Computed values

compound & case & method & d(C_ads–Si_surf), shortest [Å] & longest intra-adsorbate C-H bond length [Å] & longest intra-adsorbate C-C bond length [Å] \\
\hline
CH2CHCH on Si-terminated CoSi2(111) with 16.1 preadsorbed Si atoms per nm² & 1.12 nm² cell & rev-vdW-DF2 & 1.88 & 1.11 & 1.51 \\